## Mo3WO8 in Pm-3m
optB88-vdW results
remark: doubtful: a missing or small moment may come from starting with too little spin, or none
magnetization M: 0.5 μ_B/atom

## Co2Si in Fm-3m, biaxial ε∥ = +1%, (001) plane
HSE06 results
remark: doubtful
magnetization M: 0.4 μ_B/atom